Formula, System, Method, Remark, Areal density of contacts from the film's O to the electrode's W [per nm²], Shortest length of contacts from the film's O to the electrode's W [Å], Mean length of contacts from the film's O to the electrode's W [Å], Areal density of contacts from the film's Zr to the electrode's W [per nm²], Shortest length of contacts from the film's Zr to the electrode's W [Å], Mean length of contacts from the film's Zr to the electrode's W [Å]
ferroelectric Pca2_1 ZrO2(001) film sandwiched between W(110) electrodes under short-circuit conditions, "8 cation planes thick, bcc W strained to fit the film, abrupt single-domain model, polarization counted from cubic fluorite, with 1/2 O removed and 1/2 F added for each outermost cation at its top interface, polarized toward the top interface, at the interface that the polarization points away from", r2SCAN+rVV10, not checked against measurements, 17.5, 2.04, 2.16, 28.8, 2.98, 3.45